First-principles data

porous organosilicate glass (SiCOH) with two methyl groups to three Si (modelled as Si27C18O45H54), one Cl2 molecule, at one cell's lowest site, centred 3.02 Å from the nearest atom of the undisturbed glass, closest contact Cl to O 2.69 Å / PBE0-D3(BJ) on r²SCAN+rVV10 geometries (remark: not checked against measurements; the glass is a bond-switching model; for the intact gas, which may also react with the glass) / insertion energy (from the gas phase, negative when bound) -0.42 eV
scandium trialuminide [Pm-3m, #221], Rh<sub>Sc</sub> defect / PBEsol on r²SCAN geometries (remark: not checked against measurements) / Rh impurity formation energy, referenced to bulk Rh and bulk Sc 1.02 eV
titanium disilicide [Fddd, #70], S<sub>i</sub> defect, minimum-energy configuration, S_Si plus kicked-out Si, S coordination 5 Ti + 4 Si, off-lattice host Si, S<sub>2</sub>(g) as the S reservoir / r²SCAN (remark: not checked against measurements) / E<sub>sol</sub> (no ZPE) 1.63 eV / heat of solution with zero-point correction 1.66 eV
interstitial Mo in amorphous Si<sub>4</sub>O<sub>5</sub>N<sub>2</sub>, charge state 0, averaged over the lowest-energy site in each cell / r²SCAN (remark: not checked against measurements; a learned potential made the glass) / heat of solution relative to bulk Mo 2.89 eV / dissolution energy with respect to a free Mo atom -2.72 eV
non-crystalline Si<sub>4</sub>O<sub>5</sub>N<sub>2</sub>, one Ne atom, at the minimum-energy site of one simulation cell, centre 2.85 Å from the closest atom of the guest-free glass, closest contact Ne···O = 2.87 Å / PBE0-D3(BJ) on r²SCAN+rVV10 geometries (remark: not checked against measurements; a learned potential made the glass) / insertion energy (from the gas phase, negative when bound) -0.07 eV
interstitial La in a-SiCN:H with 39 at.% H, in charge state +1, E<sub>F</sub> = (E<sub>VBM</sub> + E<sub>CBM</sub>)/2, averaged over the most favourable site per cell / HSE06 on r²SCAN geometries (remark: not checked against measurements; the glass is a bond-switching model) / dissolution energy with respect to a free La atom -4.72 eV
niobium mononitride [P-6m2, #187], Mo<sub>Nb</sub> defect / r²SCAN (remark: not checked against measurements) / Mo impurity formation energy, referenced to bulk Mo and bulk Nb 1.32 eV
interstitial Ir in amorphous ZrB<sub>2</sub>, initially placed in the largest voids and relaxed, averaged over sites / RPBE on r²SCAN geometries (remark: not checked against measurements; a learned potential made the glass) / heat of solution relative to bulk Ir -0.73 eV